Q: What does r²SCAN + spin-orbit coupling give for intermetallic MgCoCu in Imma, orthorhombic?
A: The orbital moment μL of Co for spins parallel to the c axis is 0.078 μ_B.

Q: What does r2SCAN give for Li2PdP2O7 in Imma, orthorhombic?
A: The Fröhlich coupling constant α for holes is 4.20 and the polaron binding energy for holes is 376 meV.